Task: estimate the r²SCAN result for Mn2N (space group Pnnm).
Answer: formation energy from the elements -0.4 eV per atom

Task: estimate the HSE06 result for Al5PtNi2 (space group Imm2).
Answer: formation energy from the elements -0.6 eV per atom